Computed values

compound, space group, method, result
BaCuSb2, P4/nmm, r2SCAN+rVV10, Ba 5d partial density of states at the Fermi level per eV per Ba atom 0.47; Cu 3d partial density of states at the Fermi level per eV per Cu atom 0.19; Sb 5s partial density of states at the Fermi level per eV per Sb atom 0.017; Sb 5p partial density of states at the Fermi level per eV per Sb atom 0.64
MoMn2GaN, P4/mmm, r2SCAN, Mo 4d partial density of states at the Fermi level per eV per Mo atom 0.47; Mn 3d partial density of states at the Fermi level per eV per Mn atom 0.39; Ga 4s partial density of states at the Fermi level per eV per Ga atom 0.018; Ga 4p partial density of states at the Fermi level per eV per Ga atom 0.11; N 2p partial density of states at the Fermi level per eV per N atom 0.043
SrMg4Pd2, P4_2/mnm, r2SCAN, Sr 4d partial density of states at the Fermi level per eV per Sr atom 0.66; Pd 4d partial density of states at the Fermi level per eV per Pd atom 0.12
Ba3Ir2Sn4, C2/m, r2SCAN, Ba 5d partial density of states at the Fermi level per eV per Ba atom 0.55; Ir 5d partial density of states at the Fermi level per eV per Ir atom 0.53; Sn 5s partial density of states at the Fermi level per eV per Sn atom 0.041; Sn 5p partial density of states at the Fermi level per eV per Sn atom 0.40
MnCu5Au4, C2/m, r2SCAN, Mn 3d partial density of states at the Fermi level per eV per Mn atom 0.30; Cu 3d partial density of states at the Fermi level per eV per Cu atom 0.085; Au 5d partial density of states at the Fermi level per eV per Au atom 0.088
Ca2RhO4, I41/acd, r2SCAN, Ca 3d partial density of states at the Fermi level per eV per Ca atom 0.031; Rh 4d partial density of states at the Fermi level per eV per Rh atom 1.59; O 2p partial density of states at the Fermi level per eV per O atom 0.29
MnRhGe, Pnma, r2SCAN, Mn 3d partial density of states at the Fermi level per eV per Mn atom 0.25; Rh 4d partial density of states at the Fermi level per eV per Rh atom 0.23; Ge 4s partial density of states at the Fermi level per eV per Ge atom 0.032; Ge 4p partial density of states at the Fermi level per eV per Ge atom 0.21
EuRh2As2, I4/mmm, r2SCAN, Eu 5d partial density of states at the Fermi level per eV per Eu atom 0.51; Eu 4f partial density of states at the Fermi level per eV per Eu atom 0.30; Rh 4d partial density of states at the Fermi level per eV per Rh atom 0.52; As 4s partial density of states at the Fermi level per eV per As atom 0.037; As 4p partial density of states at the Fermi level per eV per As atom 0.28
MgPt3B, R-3m, r2SCAN, Pt 5d partial density of states at the Fermi level per eV per Pt atom 0.15; B 2p partial density of states at the Fermi level per eV per B atom 0.18
Sr2InBi2, Cmc2_1, r2SCAN+rVV10, Sr 4d partial density of states at the Fermi level per eV per Sr atom 0.17; In 5s partial density of states at the Fermi level per eV per In atom 0.17; In 5p partial density of states at the Fermi level per eV per In atom 0.13; Bi 6s partial density of states at the Fermi level per eV per Bi atom 0.025; Bi 6p partial density of states at the Fermi level per eV per Bi atom 0.13
luzonite Cu3AsS4, -, r2SCAN, Cu 3d partial density of states at the Fermi level per eV per Cu atom 0.033; As 4s partial density of states at the Fermi level per eV per As atom 0.014; As 4p partial density of states at the Fermi level per eV per As atom 0.002; S 3p partial density of states at the Fermi level per eV per S atom 0.034
Pd8Cu2Ga, C2/m, r2SCAN, Pd 4d partial density of states at the Fermi level per eV per Pd atom 0.98; Cu 3d partial density of states at the Fermi level per eV per Cu atom 0.25; Ga 4s partial density of states at the Fermi level per eV per Ga atom 0.086; Ga 4p partial density of states at the Fermi level per eV per Ga atom 0.17